Q: What does r2SCAN+rVV10 give for a surface Ru atom (bonded to H and 9 Ru, and to Si of the adsorbate; 0.1 Å above the adsorbate-free surface's top heavy atom; one of 3 alike) beside intact adsorbed SiH3 on adsorbate-free Ru(0001) (coverage 0.99 per nm²) (remark: at best metastable, as a reacted form is lower)?
A: The bond distance R(Ru–H) is 1.72 angstrom, the d_min(Ru–Ru) is 2.62 angstrom, the max. Ru-Ru bond distance is 2.83 angstrom and the Ru–Si(ads) bond length is 2.41 angstrom.